First-principles data

| Crystal | Space group | Case | Theory | Remark | Result |
|---|---|---|---|---|---|
| CoFCl | - | neutral Cl vacancy defect in a sheet, 36-atom cell | GGA-PBEsol | - | height between the outermost atoms 3.270 Å; mean outward shift of the defect site's first shell of neighbours 0.223 Å; largest shift of a host atom 0.302 Å |
| ScPd6Sb | P4/mmm | - | MACE-MPA-0 (machine-learned potential) | - | volume 16.4 Å³ per atom |
| LiCl | P63/mmc | neutral Cl vacancy, 48-atom cell | GGA-PBEsol | - | mean outward shift of the defect site's first shell of neighbours -0.016 Å; largest shift of a host atom 0.022 Å |
| Sr3Si5 | P31m | neutral H interstitial, 24-atom cell, from the pure elements | PET-OMAD-S (machine-learned potential) | - | formation energy -0.05 eV |
| In2AlAs3 | P-3m1 | (10-10) surface, 13.6 Å film | DFT-LDA | doubtful: it includes the strain energy of another functional's geometry | surface energy 0.84 J/m² |
| TiCrAlC | P-6m2 | (11-20) surface, 4.4 Å film | HSE | - | work function 3.60 eV |
| LaNi2Si2(100) slab | P4/nmm | 8.1 Å film | HSE | - | work function 3.84 eV |
| Ta2W9Mo | P-3m1 | - | SOGGA | - | density of states within about 0.4 eV of the Fermi level 0.400 states/eV per atom |
| CuAl5 | P-3m1 | neutral O interstitial, 24-atom cell | SCAN | - | density of states within about 0.4 eV of the Fermi level 0.325 states/eV per atom |
| La3MoO6 | R-3 | neutral O vacancy (next to 1 Mo), 40-atom cell | HSE | not the ground state; doubtful: the result may have an error that comes from the set-up or the analysis | mean outward shift of the defect site's first shell of neighbours -0.123 Å |
| LaY4Al2 | - | (11-20) surface slab, about 8 Å thick (on the ordered crystal's own axes), with Ga for the outermost Al | HSE | - | work function 3.37 eV |
| Sc4SbS3 | P63/mmc | neutral Sc vacancy (next to 6 S), 48-atom cell | r²SCAN | - | density of states within about 0.4 eV of the Fermi level 0.455 states/eV per atom |
| Pt2Si | I4/mmm | Ga on the Pt site, 6.25% Ga | r²SCAN | - | lattice constant a 3.946 Å; lattice constant c 5.985 Å; mean distance from the doped site to its 10 nearest neighbours 2.705 Å; change in volume per atom 0.532 % |
| Ni5SiSe2 | - | sheet | DFT-LDA | - | computed gap between filled and empty levels 0.000 eV |
| Hf4PdPtNi2Si4 | Pm | - | DFT-LDA | - | volume 16.6 Å³ per atom |
| RbSn2Cl5 | I4/mcm | - | GGA-PBEsol | - | elastic constant C13 8.60 GPa; elastic constant C33 17.77 GPa; elastic constant C44 9.13 GPa; Poisson's ratio (Hill average) 0.238 |
| Sc6MoAs2 | P-62m | - | PET-OMAD-S (machine-learned potential) | - | volume 19.8 Å³ per atom |
| CsReF8 | P4/nmm | K on the Cs site, 1 in 4 | RS-DDH | - | computed widest gap near the Fermi level 6.403 eV; computed gap between filled and empty levels 6.403 eV |
| Tl2ZrSe3 | P21/m | (010) surface, 6.0 Å film | r²SCAN | - | ionization energy 5.57 eV |
| CaAgAsO4 | Cmcm | Mo on the As site, 1 in 4 | r²SCAN | doubtful: the moment doesn't fit the electron count, so bands are partly filled on this k-mesh | net spin moment of the cell 0.836 μB; largest spin moment on one atom 0.383 μB |
| LaScPd6 | P4/mmm | neutral Pd vacancy defect (next to 8 Pd and 4 Sc), 32-atom cell | r²SCAN | - | density of states within about 0.4 eV of the Fermi level 0.335 states/eV per atom |
| LaPu2B6C3 | R-3m | - | PBEsol+SOC | not the ground state | density of states within about 0.4 eV of the Fermi level 0.861 states/eV per atom; largest spin moment on one atom 4.042 μB; largest orbital moment on one atom, in size 2.161 μB; energy of mixing from PuB2C and LaB2C in the R-3m structure -0.742 meV/atom |
| ScInO3 | R3 | H substituting for O (site 2 of 2), 1 in 24 | r²SCAN | - | lattice constant a 5.464 Å; lattice constant c 14.93 Å; mean distance from the doped site to its 4 nearest neighbours 2.222 Å; change in volume per atom 0.003 % |
| HfMoO4 | I41/amd | Sb on the Mo site, 1 in 4 | PBEsol+DMFT | - | largest lasting moment of a d shell in the paramagnet 1.881 μB; largest instantaneous moment of a d shell 2.213 μB |